Calculated properties

compound	space group	functional	calculated band gap [eV]	lab value
chalcopyrite ZnSnP$_{2}$	I$\bar{4}$2d, no. 122	N12	1.2	band gap 1.45 eV (chalcopyrite, 300 K, direct, undoped)